formula	symmetry	case	method	remark	result	measured
hexagonal ordered Ti0.75Zr0.25N	P-6m2, hexagonal	-	DFT (PBEsol)	-	density of states within about 0.2 eV of the Fermi level 0.325 states/eV per atom	-
hexagonal LaCu2 intermetallic	P6/mmm, hexagonal	[0001] axis strained by +2.4%, remaining dimensions unchanged	DFT (PBE)	-	density of states within about 0.2 eV of the Fermi level 0.609 states/eV per atom; mean Fermi velocity 5.418 10⁵ m/s; energy relative to the unstrained cell 3.264 meV/atom; uniaxial stress, positive in tension 2.008 GPa	-
Ag	Fm-3m	at 3 GPa	DFT (PBEsol)	doubtful	density of states within about 0.2 eV of the Fermi level 0.260 states/eV per atom	-
hexagonal titanium (Ti)	P6/mmm, hexagonal	P = 12 GPa	LAK	doubtful: the average over energy may be far from the value at the Fermi level itself, and can even change the other way	density of states within about 0.2 eV of the Fermi level 0.656 states/eV per atom	-
fcc hafnium	-	-	optB88-vdW	-	density of states within about 0.2 eV of the Fermi level 1.471 states/eV per atom; mean Fermi velocity 4.697 10⁵ m/s; shear modulus (Hill average) 45.85 GPa; Young's modulus (Hill average) 120.3 GPa; elastic constant C11 144.6 GPa; elastic constant C12 87.56 GPa	Hf (P63/mmc): shear modulus = 56 GPa (293 K), Young's modulus = 141 GPa (293 K)
AuCu3-type MgPd3	-	-	DFT (PBEsol)	-	density of states within about 0.2 eV of the Fermi level 0.926 states/eV per atom; mean Fermi velocity 3.354 10⁵ m/s; Drude plasma energy (mean over directions) 5.991 eV; resistivity times mean free path, ρλ (mean over directions) 7.625 10⁻¹⁶ Ω m²	-
CrB-type calcium monosilicide	Cmcm, orthorhombic	P = 4 GPa	DFT (PBE)	-	density of states within about 0.2 eV of the Fermi level 0.448 states/eV per atom	-
fcc aluminum	-	P = 2.5 GPa	DFT (PBE)	-	density of states within about 0.2 eV of the Fermi level 0.380 states/eV per atom; mean Fermi velocity 14.88 10⁵ m/s; shear modulus (Hill average) 37.47 GPa; Young's modulus (Hill average) 98.70 GPa; elastic constant C11 131.9 GPa; elastic constant C12 68.82 GPa	Al (Fm-3m) at ambient pressure: shear modulus = 26 GPa (typical value), Young's modulus = 70 GPa (thin rod); Al (cubic, Fm-3m) at ambient pressure: C11 = 107 GPa (single crystal, 298 K); Al (fcc, Fm-3m) at ambient pressure: C12 = 60.9 GPa (single crystal)
MoRu3	P-6m2	-	DFT (PBEsol)	-	density of states within about 0.2 eV of the Fermi level 0.940 states/eV per atom; mean Fermi velocity 4.817 10⁵ m/s; Drude plasma energy (mean over directions) 7.057 eV; Drude plasma energy (in the basal plane) 7.327 eV; Drude plasma energy (along c) 6.483 eV; resistivity times mean free path, ρλ (mean over directions) 5.540 10⁻¹⁶ Ω m²	-
trigonal silver hydride Ag2H	P-3m1, trigonal	-	DFT (PBEsol)	-	density of states within about 0.2 eV of the Fermi level 0.138 states/eV per atom; shear modulus (Hill average) 21.80 GPa; Young's modulus (Hill average) 61.73 GPa; elastic constant C11 171.9 GPa; elastic constant C12 117.5 GPa; elastic constant C13 84.05 GPa	-
tetragonal hafnium titanium niobium nitride Hf2TiNbN4	I-4m2, tetragonal	-	RPBE	-	density of states within about 0.2 eV of the Fermi level 0.446 states/eV per atom	-
B2 ruthenium aluminide	Pm-3m, cubic	(111) in-plane biaxial strain of -2.25%	DFT (PBEsol)	-	density of states within about 0.2 eV of the Fermi level 0.743 states/eV per atom; mean Fermi velocity 5.824 10⁵ m/s; Drude plasma energy (mean over directions) 8.091 eV; Drude plasma energy (in the basal plane) 8.167 eV; Drude plasma energy (along c) 7.936 eV; resistivity times mean free path, ρλ (mean over directions) 5.416 10⁻¹⁶ Ω m²	-